Simulation summary

Crystal, Case, Method, Remark, Core-level Ga 2p3/2 binding-energy shift (relative to the substrate's own line) [eV]
amorphous InGaZnO4 with 6.9 OH per nm², "surface Ga atom (bonded to 3 O, and to F of the adsorbate; 1.4 Å below the adsorbate-free surface's top heavy atom) beside intact adsorbed BF3, coverage 0.86 per nm²", PBEsol ΔSCF on r2SCAN+rVV10 geometries, "its lab check passed, but had no case like this; one small patch, and a learned potential made the glass; the surface is metastable, as it has a lower form; partly dissociated, with a bond stretched by over 18%; a bond of the surface opens", 1.02